LDA predicts that the (100) surface of WGeSi (space group I4mm) (8.1 Å film) has a near-Fermi-level density of states (DOS, window half-width ≈ 0.2 eV) of 0.554 states/eV per atom.